First-principles data

VSrHO2 in P4/mmm
functional: r2SCAN meta-GGA
theoretical density: 5.04 g/cm3
E_compound − E_competing phases: -34 meV per atom
cohesive energy: 5.18 eV per atom

WF3 in R-3c
functional: r2SCAN+U
theoretical density: 7.01 g/cm3
E_compound − E_competing phases: -33 meV per atom

RuCl2F2 in Pbam
functional: r2SCAN+rVV10
theoretical density: 4.01 g/cm3
cohesive energy: 3.63 eV per atom

V3S in I-42m
functional: r2SCAN meta-GGA
theoretical density: 6.15 g/cm3
E_compound − E_competing phases: 43 meV per atom
cohesive energy: 4.86 eV per atom
total density of states (TDOS) at EF: 0.76 per eV per atom